First-principles data

Crystal & Symmetry & Case & Functional & Remark & Result \\
\hline
AlCrF$_6$ & #148 & - & DFT (r2SCAN) & - & formation enthalpy -3.48 eV per atom \\
(11$\bar{2}$0)-oriented Ni$_2$Mo surface & #191 & 10.1 Å film & hybrid DFT (HSE06) & - & computed electronic band gap 0.00 eV \\
Mn$_2$Rb$_3$Br$_7$ & #139 & - & HLE16 & not the ground state & maximum atom-resolved spin moment 4.651 μ_B \\
HgI2 & - & neutral I vacancy (site 1 of 3) in a sheet, 24-atom cell & DFT (LDA) & doubtful & work function φ 4.52 eV \\
Ga$_2$Zn$_3$AlCu$_{10}$ & #38 & - & DFT-PBEsol & - & V/N 12.3 Å^3/atom \\
(11$\bar{2}$0)-oriented Zn$_2$HgMg$_2$Se$_5$ surface & #160 & 6.2 Å film & DFT-PBEsol & - & ionization potential (IP) 5.66 eV \\
GaMo$_3$Se$_3$ & #176 & Pb$_{Ga}$ center, 1 in 4 & vdW-DF3-opt2 & doubtful: it includes the strain energy of another functional's geometry & ΔE$_{sub}$ 0.35 eV \\
In$_4$Zn$_3$La$_2$Mg & #115 & - & DFT-PBEsol & - & density of states within about 0.4 eV of the Fermi energy 0.357 states/eV per atom \\
(001)-oriented clinopyroxene manganese metagermanate surface & - & 5.2 Å film & DFT (LDA) & not the ground state & EA 4.17 eV \\
IrMo$_3$ & #223 & - & rev-vdW-DF2 & - & density of states within about 0.4 eV of the Fermi energy 1.123 states/eV per atom \\
(001)-oriented Sc$_2$Y$_3$ surface & #15 & 12.4 Å film & hybrid DFT (HSE06) & - & density of states within about 0.2 eV of the Fermi energy 1.409 states/eV per atom \\
ZnCd$_7$Se$_5$Te$_3$ & #156 & Br$_{Se}$ center (site 3 of 5), 1 in 15 & DFT (r2SCAN) & - & unit-cell edge length a 4.435 Å; lattice constant c 28.93 Å; ⟨d$_{NN}$⟩ (dopant site, 4-fold coordination) 2.934 Å; lattice volume change on a per-atom basis 1.344 % \\
(010)-oriented AlGa$_4$InSb$_6$ surface & #8 & 6.5 Å film & hybrid DFT (HSE06) & - & average nearest-neighbor distance ⟨d$_{NN}$⟩ 2.653 Å; z$_{max}$ − z$_{min}$ of the slab's atomic positions 5.088 Å; shortest interatomic distance d$_{min}$ 2.613 Å \\
Zr4NbCN4 & R-3m & - & AM05 & - & density of states within about 0.4 eV of the Fermi energy 0.327 states/eV per atom \\
Rh$_2$Sr$_2$GeSi & #99 & v$_{Rh}^{×}$ center, 24-atom cell & DFT-PBEsol & - & density of states within about 0.4 eV of the Fermi energy 0.594 states/eV per atom \\
In$_3$S$_4$ & #2 & P$_{S}$ center (5-fold site), 1 in 20 & r²SCAN+SOC & - & density of states within about 0.4 eV of the Fermi energy 0.177 states/eV per atom \\
BaI$_4$ & #2 & - & DFT-PBEsol & doubtful & harmonic average of the effective mass of holes over crystal directions 0.576 m0 \\
CuCdAlS3 & Cm & (010) surface, 7.6 Å film & hybrid DFT (HSE06) & - & computed electronic band gap 2.73 eV \\
Ru$_3$Nb$_2$TaGeSi$_2$ & #38 & - & DFT-PBEsol & doubtful: the cell and its end members may not have kept one structure & excess enthalpy over a mechanical mixture of P$\bar{6}$2m Ta$_3$Ru$_3$GeSi$_2$ and P$\bar{6}$2m Nb$_3$Ru$_3$GeSi$_2$ -1.150 meV/atom \\
ZrRuIn & Cmcm & (110) surface, 8.1 Å film & PET-OMat-S (machine-learned potential) & - & surface energy 1.43 J/m2 \\
(10$\bar{1}$0)-oriented magnesium nitride surface & #194 & 6.0 Å film & DFT-PBEsol & - & EA 2.97 eV \\
B1 titanium carbide & - & Gd$_{Ti}$ center, 1 in 16 & MS-PBEl & - & density of states within about 0.4 eV of the Fermi energy 0.157 states/eV per atom; spin polarization ratio near the Fermi energy 1.43 %; net magnetic moment of the simulation cell (spin only) 6.838 μ_B; maximum atom-resolved spin moment 6.752 μ_B \\
Zn$_2$CaBaGe$_2$ & #164 & - & DFT (r2SCAN) & - & computed electronic band gap 0.00 eV \\
SnMgGe$_2$O$_7$ & #5 & - & r²SCAN+D3(BJ)-ATM & - & formation enthalpy -2.07 eV per atom \\